Within rev-vdW-DF2, SiH3OCH(CH3)2* dissociation to SiH2OCH(CH3)2* and H* on C54-phase TiSi2(131) with mixed Si/Ti termination (indexed with a < b < c) is found to have a stretched Si-H bond length in the TS geometry (bond breaking) of 1.88 Å, a ν‡ (magnitude of the imaginary frequency, fixed slab) of 216 cm⁻¹ and a net QTAIM charge on the adsorbate in the transition state of -0.70 e.